In₄AsPBi₂ in I4̄ (+1.5% (001) biaxial strain, out-of-plane dimension fixed) was studied in r²SCAN, where its lowest Γ-point phonon frequency excluding acoustic modes (imaginary reported as negative) equals 37.34 1/cm. Within BEEF-vdW, ZrNb3S8 in P-3m1 is found to have a lowest Γ-point phonon frequency excluding acoustic modes (imaginary reported as negative) of 91.40 1/cm. Within PET-MAD-S 1.6 (machine-learned potential), BaPdP₂ in Cmcm is found to have a lowest Γ-point phonon frequency excluding acoustic modes (imaginary reported as negative) of -215.5 1/cm. Within r²SCAN, Be₂GeSiP₄ in I4̄ is found to have a lowest Γ-point phonon frequency excluding acoustic modes (imaginary reported as negative) of 168.6 1/cm, an average κL at room temperature of 73.98 W/m·K, a phonon thermal conductivity perpendicular to the c-axis at room temperature of 74.51 W/m·K, a κL along the c axis at room temperature of 72.94 W/m·K and an average lattice thermal conductivity of the isotopically pure crystal at room temperature of 83.33 W/m·K. Within LDA, Sr₄Cd in Pm3̄m is found to have a lowest Γ-point phonon frequency excluding acoustic modes (imaginary reported as negative) of 16.90 1/cm. Within LDA, BS in P-3m1 (on the lattice of BSe) is found to have a lowest Γ-point phonon frequency excluding acoustic modes (imaginary reported as negative) of 198.8 1/cm. In₃Al₂P₂Sb₃ in R3m (+3% (0001) biaxial strain, out-of-plane dimension fixed) was studied in r²SCAN, where its lowest Γ-point phonon frequency excluding acoustic modes (imaginary reported as negative) equals 32.75 1/cm. Within r²SCAN, La₂NiTe in R3̄m is found to have a lowest Γ-point phonon frequency excluding acoustic modes (imaginary reported as negative) of 57.67 1/cm. NbWAl in Imma was studied in vdW-DF-cx, where its lowest Γ-point phonon frequency excluding acoustic modes (imaginary reported as negative) equals 73.97 1/cm. Within GGA-PBEsol, Li2CrOCl5 in Cm is found to have a lowest Γ-point phonon frequency excluding acoustic modes (imaginary reported as negative) of 31.01 1/cm. Within PET-OMat-S (machine-learned potential), Ba2Ni2In in R-3m (at 4 GPa) is found to have a lowest Γ-point phonon frequency excluding acoustic modes (imaginary reported as negative) of 34.96 1/cm. LaAlSn in P6̄m2 was studied in LDA, where its lowest Γ-point phonon frequency excluding acoustic modes (imaginary reported as negative) equals -55.33 1/cm. Within GGA-PBEsol, Zr3N4 in R-3m (-0.8% biaxial strain in the (0001) plane) is found to have a lowest Γ-point phonon frequency excluding acoustic modes (imaginary reported as negative) of 91.67 1/cm, an average κL at room temperature of 10.42 W/m·K, a phonon thermal conductivity perpendicular to the c-axis at room temperature of 11.36 W/m·K, a κL along the c axis at room temperature of 8.555 W/m·K and an average lattice thermal conductivity of the isotopically pure crystal at room temperature of 10.59 W/m·K. Within SevenNet-l3i5+D3(BJ) (machine-learned potential), Cu₂InAlSe₄ in I4̄ is found to have a lowest Γ-point phonon frequency excluding acoustic modes (imaginary reported as negative) of 49.97 1/cm. Within HSE06, AgNb₃O₈ in C2/c is found to have a lowest Γ-point phonon frequency excluding acoustic modes (imaginary reported as negative) of 57.83 1/cm. In₄AlP₄Sb in R3m was studied in GFN1-xTB (tight binding), where its lowest Γ-point phonon frequency excluding acoustic modes (imaginary reported as negative) equals -28.67 1/cm. LiVOsGe in F4̄3m was studied in PET-MAD-S 1.6 (machine-learned potential), where its lowest Γ-point phonon frequency excluding acoustic modes (imaginary reported as negative) equals 194.7 1/cm. Within GGA-PBEsol, SrCaNi₂Zn in Imm2 (cell parameters taken from SrCaPd₂Zn) is found to have a lowest Γ-point phonon frequency excluding acoustic modes (imaginary reported as negative) of 88.98 1/cm. SrNiTeO₆ in P312 (+2.4% equibiaxial strain in (0001)) was studied in r²SCAN, where its lowest Γ-point phonon frequency excluding acoustic modes (imaginary reported as negative) equals 124.6 1/cm, its one-third of the trace of the high-frequency dielectric tensor equals 4.923 and its mean long-wavelength refractive index equals 2.219. Within rVV10, VN2S6 in R3 (+2.25% biaxial strain in the (0001) plane) is found to have a lowest Γ-point phonon frequency excluding acoustic modes (imaginary reported as negative) of 111.6 1/cm. Within HSE06, MnRh₂Sb in Fm3̄m (cell parameters taken from MnCo₂Sb) is found to have a lowest Γ-point phonon frequency excluding acoustic modes (imaginary reported as negative) of 218.8 1/cm. Within r²SCAN, K₂CuIrH₆ in P3̄m1 (+0.5% equibiaxial strain in (0001)) is found to have a lowest Γ-point phonon frequency excluding acoustic modes (imaginary reported as negative) of -54.01 1/cm. SiO₂ in Cc (-0.8% equibiaxial strain in (010)) was studied in GGA-PBEsol, where its lowest Γ-point phonon frequency excluding acoustic modes (imaginary reported as negative) equals 40.83 1/cm, its one-third of the trace of the high-frequency dielectric tensor equals 2.241 and its mean long-wavelength refractive index equals 1.497. In experiments on unstrained SiO2 (amorphous), the electronic permittivity is 2.13. In experiments on unstrained SiO2 (tridymite, Cc), the refractive index is 1.47 (at 589 nm, average over directions). K2SnSe3 in P-1 (-1% biaxial strain in the (001) plane) was studied in GGA-PBEsol, where its lowest Γ-point phonon frequency excluding acoustic modes (imaginary reported as negative) equals 35.40 1/cm, its one-third of the trace of the high-frequency dielectric tensor equals 4.898 and its mean long-wavelength refractive index equals 2.213. Ta₂Ni₃Rh in R3̄m was studied in HSE06, where its lowest Γ-point phonon frequency excluding acoustic modes (imaginary reported as negative) equals -36.49 1/cm. Within MACE-MPA-0 (machine-learned potential), In₅PSb₄ in R3m (+1.5% equibiaxial strain in (0001)) is found to have a lowest Γ-point phonon frequency excluding acoustic modes (imaginary reported as negative) of 26.00 1/cm. Within HSE06, ZrRuFeSi in F4̄3m is found to have a lowest Γ-point phonon frequency excluding acoustic modes (imaginary reported as negative) of 247.5 1/cm. SrMgAg2Zn2 in P-3m1 was studied in GGA-PBEsol, where its lowest Γ-point phonon frequency excluding acoustic modes (imaginary reported as negative) equals 63.45 1/cm. Within HSE06, Ag₂CdSiSe₃Te in Cm (-3% equibiaxial strain in (100)) is found to have a lowest Γ-point phonon frequency excluding acoustic modes (imaginary reported as negative) of 28.27 1/cm. Within r²SCAN, Li₃Tl in Fm3̄m (1.5 GPa) is found to have a lowest Γ-point phonon frequency excluding acoustic modes (imaginary reported as negative) of 198.2 1/cm. SnGeSi₂O₈ in C2/m was studied in r²SCAN, where its lowest Γ-point phonon frequency excluding acoustic modes (imaginary reported as negative) equals 157.3 1/cm, its average κL at room temperature equals 24.33 W/m·K and its average lattice thermal conductivity of the isotopically pure crystal at room temperature equals 25.21 W/m·K. Ga₂AlNAs₂ in I4̄m2 was studied in SOGGA11, where its lowest Γ-point phonon frequency excluding acoustic modes (imaginary reported as negative) equals 49.56 1/cm.